First-principles data

compound, system, functional, remark, "net energy change of the relaxed slab plus any departed species at rest, relative to the pristine slab and the free projectile [eV]"
bare (100) face of Si with tilted dimers in p(2×2) periodicity, "one impact of a neutral 15 eV Ar atom, incident along the normal, aimed at a point 0.1 Å from the highest Si atom, on a line that passes 0.10 Å from Si at the top and 1.82 Å from Si 1.4 Å below the top, slab at 0 K", r²SCAN, "not checked against measurements; one trajectory, not a mean; too near zero to tell its sign", 0.46
"fluorinated monoclinic HfO2(-111), with 18.3 F per nm²", "one impact of a neutral 50 eV Ar atom, incident along the normal, aimed at a point 0.1 Å from the middle of the widest gap between the top atoms, on a line that passes 1.73 Å from F 1.0 Å above the top and 1.85 Å from F 0.3 Å above the top, slab at 0 K", r²SCAN+rVV10 on r²SCAN geometries, "not checked against measurements; a longer run might end differently; one trajectory, not a mean; too near zero to tell its sign", 0.08